Computed values

- AgAsSe3F6 (C2/m): r²SCAN+rVV10 and r²SCAN centre of the most intense infrared absorption band 682 cm⁻¹, intensity of the strongest infrared line 403 km/mol, ΣI_IR 2198 km/mol, max. polar LO freq. 716 cm⁻¹
- BaPr2MnS5 (I4/mcm): r²SCAN and PBEsol+U centre of the most intense infrared absorption band 129 cm⁻¹, intensity of the strongest infrared line 964 km/mol, ΣI_IR 4336 km/mol, max. polar LO freq. 403 cm⁻¹